CoSe (P63/mmc), at 1.5 GPa; PBEsol; lowest optical phonon at the zone centre (negative if imaginary): 103.9 cm⁻¹
monoclinic VW₃Ge₂Si₆ (Cm, No. 8); PET-MAD-S 1.6 (machine-learned potential); lowest optical phonon at the zone centre (negative if imaginary): 106.4 cm⁻¹
orthorhombic Ag₂CdIn (Pmm2, No. 25); SevenNet-l3i5 (machine-learned potential); lowest optical phonon at the zone centre (negative if imaginary): 48.39 cm⁻¹
tetragonal Sr₂CrMoO₈ (I4̄m2, No. 119); MACE-MPA-0 (machine-learned potential); lowest optical phonon at the zone centre (negative if imaginary): 73.98 cm⁻¹
rhombohedral InGaO₃ (R3c, No. 161); PBE; lowest optical phonon at the zone centre (negative if imaginary): 126.1 cm⁻¹
wurtzite InSb (P6₃mc, No. 186), under biaxial strain of -1% in the (112̄0) plane; revPBE+D3(BJ); lowest optical phonon at the zone centre (negative if imaginary): 19.56 cm⁻¹
hexagonal LaAl₂ (P6/mmm, No. 191); LDA; lowest optical phonon at the zone centre (negative if imaginary): 148.0 cm⁻¹
Fe2Co3Au3 (Pmmm); EAM (force field); lowest optical phonon at the zone centre (negative if imaginary): 79.40 cm⁻¹